We ran DFT-r2SCAN on Mg2ZnGa5 in Cmmm and found that its lowest q = 0 optical phonon frequency ν$_{opt}$ (minus sign if imaginary) is 28.16 cm⁻¹.
We ran MACE-MPA-0 (machine-learned potential) on Be2GeSiP4 in I-4 and found that its lowest q = 0 optical phonon frequency ν$_{opt}$ (minus sign if imaginary) is 144.6 cm⁻¹.